First-principles data

1. orthorhombic Ru₃ScTi₂ (Cmmm): DFT-r2SCAN electrical resistivity due to phonon scattering at 300 K in the direction of highest conductivity (r²SCAN plus any spin-orbit coupling correction) 3.79 μΩ-cm
2. tetragonal Be₅PoTe₄ (I4̄), temperature: 300: r2SCAN+rVV10 lattice thermal conductivity κ_L in the c direction at 300 K from the phonon BTE with the r2SCAN functional 33.95 W/(m K)
3. Ba4Bi2O (I4/mmm): r2SCAN+rVV10 cell volume per atom 36.9 Å3/atom
4. PtHfO4 (Pmn21): DFT-r2SCAN shear modulus G 101 GPa, Young's modulus 264 GPa
5. trigonal Ir₃LuTe₂ (P3̄m1): r2SCAN+D4 ΔH_f -0.01 eV/atom
6. hexagonal B₈HgTi₅ (P6̄m2): DFT-PBEsol 300 K resistivity of 8-nm-wide square nanowires calculated with spin-orbit interaction 19.9 μΩ-cm
7. trigonal BCPSi (P3m1): DFT-HSE06 calculated band gap 1.45 eV
8. orthorhombic MoO₃Sm (Pnma): DFT-r2SCAN ρ_calc 7.76 g/cm³, formation energy with respect to competing phases 118 meV per atom